Pt<sub>5</sub>Sn (Cmmm, No. 65), neutral Sn vacancy, simulation box of 36 atoms by PBEsol -> density of states within about 0.4 eV of the Fermi level 0.857 states/eV per atom
Fe<sub>3</sub>Ge<sub>2</sub>(10-11) slab (R-3m, No. 166), film 8.3 angstroms in thickness by MACE-MPA-0 (machine-learned potential) -> surface energy 1.33 J/m²
W2SSe2Te (P3m1), neutral W vacancy (next to 3 Se and 3 Te), 24-atom cell by HSE06+D3(BJ) (remark: doubtful) -> net spin moment of the cell 0.000 μB
F<sub>2</sub>O<sub>3</sub>Te<sub>2</sub> (P-1, No. 2) by r2SCAN+D3(BJ) -> calculated widest gap near the Fermi level 3.866 eV, calculated gap between filled and empty levels 3.866 eV
AlO<sub>4</sub>W (C2/m, No. 12), P-on-O substitution (site 3 of 3), substitution level 1/24 by HSE06 -> lattice constant a 9.212 Å, lattice constant b 5.868 Å, lattice constant c 4.625 Å, mean distance from the doped site to its 3 nearest neighbours 2.315 Å, change in volume per atom 5.736 %
Pd13Te3 (Fd-3m), Br substituting for Te (site 2 of 2), 1 in 6 by r2SCAN -> substitution energy 1.66 eV
ZrCoC (P-62m), (10-10) surface, 15.4 Å film by HSE06 (remark: doubtful: it includes the strain energy of another functional's geometry) -> surface energy 2.27 J/m²
Sc<sub>5</sub>SiTe<sub>4</sub> (I4/m, No. 87), Al-on-Si substitution, substitution level 1/4 by PBEsol -> density of states within about 0.4 eV of the Fermi level 0.536 states/eV per atom
Al<sub>5</sub>RhRu<sub>4</sub>, (110)-cut slab, thickness ≈ 9 Å, indexed as {310} in the underlying cubic cell, In substituted for the outermost Al by r2SCAN -> density of states within about 0.2 eV of the Fermi level 0.763 states/eV per atom
CuHfSi<sub>4</sub>Zr(001) slab (Cmcm, No. 63), film 9.1 angstroms in thickness by PBEsol -> surface energy 2.03 J/m²
K2VFCl4 (P4/mmm), neutral K vacancy, 32-atom cell by r2SCAN -> density of states within about 0.4 eV of the Fermi level 0.258 states/eV per atom, spin polarisation near the Fermi level 100 %, net spin moment of the cell 7 μB, largest spin moment on one atom 1.450 μB
Pd<sub>2</sub>Pt<sub>4</sub>V(110) slab (C2/m, No. 12), film 3.5 angstroms in thickness by PBEsol -> surface energy 2.27 J/m²
SrSiO3 (Pm-3m), Ir substituting for Si, 25% Ir by HSE06 -> net spin moment of the cell 1 μB
K2FeGeTe4 (I-42m), Cu substituting for Fe, 1 in 4 by r2SCAN -> lattice constant a 8.602 Å, lattice constant c 7.013 Å, mean distance from the doped site to its 4 nearest neighbours 2.679 Å, change in volume per atom -1.399 %
Fr2NaFeCl6 (Fm-3m), Ti substituting for Fe, 1 in 4 by HSE06 (remark: doubtful) -> calculated widest gap near the Fermi level 2.144 eV, calculated gap between filled and empty levels 0.470 eV, net spin moment of the cell 14 μB, largest spin moment on one atom 4.121 μB
GaO (gallium monoxide) (Imm2, No. 44), (110) surface, film 8.6 angstroms in thickness by r2SCAN+rVV10 -> work function 5.24 eV